Calculated properties

Task: estimate the MGGAC result for In substituting for Al (site 2 of 3) in RuCo2Ni3Al6 (space group P2/m) (16.7% In).
Answer: N(E) within ~0.4 eV of E$_{F}$ 0.359 states/eV per atom, electron spin polarization in an energy window around E$_{F}$ 11.79 %, total magnetization of the cell 1.404 μB and maximum spin magnetic moment on a single atom 0.976 μB

Task: estimate the DFT (PBEsol) result for Ga4Al3P3As4 (space group R3m).
Answer: bulk modulus K 77 GPa

Q: What does DFT (r2SCAN) give for a (001)-oriented BaSiSe$_{3}$ surface (space group No. 12) (5.3-Å-thick slab)?
A: The computed VBM–CBM gap is 3.04 eV.

Task: estimate the hybrid DFT (HSE06) result for NaZr2AsTe2 (space group R-3m).
Answer: computed VBM–CBM gap 0.00 eV

Q: What does r2SCAN+SOC give for NbReS2Te2 (space group Imm2)?
A: The N(E) within ~0.4 eV of E$_{F}$ is 0.485 states/eV per atom.

Q: What does rVV10 give for a neutral missing Se atom in WSSe (space group No. 51) (24-atom supercell, elemental reference states)?
A: The energy of formation is 2.83 eV.

Task: estimate the DFT (r2SCAN) result for the (11-20) surface of SrGaSiH (space group P3m1) (4.2 Å film).
Answer: E$_{surf}$ 0.86 J m⁻²

Q: What does r2SCAN0+SOC give for ordered Hg$_{0.5}$Zn$_{0.5}$Se$_{0.5}$Te$_{0.5}$ (space group No. 115)?
A: The computed widest band gap in the vicinity of the Fermi level is 1.407 eV and the computed highest occupied to lowest unoccupied eigenvalue gap is 1.407 eV.